First-principles data

| formula | symmetry | case | functional | volume [Å^3/atom] |
|---|---|---|---|---|
| LaCuAl2Ga | I4mm, tetragonal | +1.5% equibiaxial strain in (001) | HSE | 19.8 |
| K2BeO2 | I4/mmm, tetragonal | - | GGA-PBEsol | 17.8 |
| Rb4HClBr2 | P2/m, monoclinic | -1% [001] uniaxial strain | r²SCAN | 36.9 |
| HgZnS2 | Pna2_1, orthorhombic | +1% equibiaxial strain in (001) | GGA-PBEsol | 22.3 |
| CsK3Te2 | P-4m2 | - | r²SCAN | 49.6 |
| Ga3AlN3P | P3m1 | - | LDA | 12.8 |
| In4Sn | C2/m, monoclinic | -1.5% equibiaxial strain in (001) | r²SCAN | 26.2 |
| NiCuTe | F-43m, cubic | 10 GPa | GGA-PBEsol | 15.0 |